DFT results

Compound & Symmetry & System & Method & Néel point from a fit to magnetic orders with the HSE06 hybrid functional [K] \\
\hline
F6 Mg1 Ni2 & P4$_2$/mnm, No. 136 & transition: Néel & HSE06 fit to orders, Monte Carlo & 15 \\